MgCdHg$_2$Te$_4$ [#160] / DFT (PBEsol) (remark: without LO-TO splitting) / highest optical phonon frequency at Γ 254 cm^-1